## Ga3AlN2Sb2 (R3m)
r2SCAN results
remark: without LO-TO splitting
top zone-centre optical mode: 690 1/cm